{"compound": "BaY2Ni4Ga2", "space_group": "C2/m", "method": "r²SCAN", "DOS(EF) [per eV per atom]": 0.68}
{"compound": "Y3Au2Zn3", "space_group": "Cmcm", "method": "r²SCAN", "DOS(EF) [per eV per atom]": 0.75}
{"compound": "Au1 Ca3 Ni1", "space_group": "#12", "method": "r²SCAN", "DOS(EF) [per eV per atom]": 0.66}
{"compound": "Hf5 N4 Zr1", "space_group": "#12", "method": "r²SCAN", "DOS(EF) [per eV per atom]": 0.42}
{"compound": "Ti3Ga2O", "space_group": "P4132", "method": "r²SCAN", "DOS(EF) [per eV per atom]": 0.22}
{"compound": "Au3 Ba2 Pd1", "space_group": "#25", "method": "r²SCAN", "DOS(EF) [per eV per atom]": 0.33}
{"compound": "As2 Mn1 Sr1", "space_group": "#129", "method": "r²SCAN", "DOS(EF) [per eV per atom]": 0.17}
{"compound": "HgMnF2", "space_group": "R-3m", "method": "r2SCAN+U+rVV10", "DOS(EF) [per eV per atom]": 0.013}